First-principles data

crystal & space group & method & a-axis length [Å] & lattice parameter c [Å] & calculated density [g/cm3] & mean nearest-neighbor separation [Å] \\
\hline
VAl & P4/mmm & GGA-PBE & 2.667 & 4.017 & 4.526 & 2.667 \\